formula; system; method; H-N distance at the transition state (a bond that the reaction forms) [Å]; Sn-N distance at the transition state (a bond that the reaction forms) [Å]; N-H distance at the transition state (a bond that the reaction breaks) [Å]; Sn-N distance at the transition state (a bond that the reaction breaks) [Å]; lower bound on the transition state's imaginary frequency [cm-1]
β-Si3N4(0001) with 6.0 NH2 and 6.0 NH per nm²; reaction N-H* + SnMe(NMe2)3 → N-SnMe(NMe2)2* + HNMe2 (first ligand exchange), 1.50 nm² cell; r2SCAN+rVV10; 1.27; 2.38; 1.34; 2.24; 1118